Simulation summary

Within r2SCAN+rVV10, an anatase TiO₂ supercell of 16 formula units with 2 Ti replaced by Nd and 1 O vacancy (lowest arrangement found, stress-free, space group P1) (remark: not checked against measurements) is found to have a min. lattice const. of 3.782 angstrom, a length of the intermediate cell axis of 3.811 angstrom, a longest cell parameter of 10.200 angstrom, a volume per formula unit of 36.75 Å^3 and a largest deviation of an atom from its ideal position of 0.79 angstrom. Within r2SCAN+rVV10, the defect pyrochlore phase of AgNbO₃ (stress-free, space group P1) (remark: not checked against measurements; functionals give different forms of the defect-pyrochlore cell; the defect-pyrochlore cell's phonons weren't tested) is found to have a min. lattice const. of 9.758 angstrom, a length of the intermediate cell axis of 10.789 angstrom, a longest cell parameter of 10.832 angstrom, a volume per formula unit of 71.15 Å^3 and a largest deviation of an atom from its ideal position of 0.67 angstrom.